Formula & Space group & Functional & Result \\
\hline
PbZn$_2$SnS$_4$ & Pmmm, No. 47 & PET-MAD-S 1.6 (machine-learned potential) & lowest zone-centre optic mode frequency (negative when imaginary) -139.9 cm⁻¹ \\
Ge5Si5C2 & Cm & BLYP & average DOS within approximately ±0.4 eV of the Fermi level 0.114 states/eV per atom \\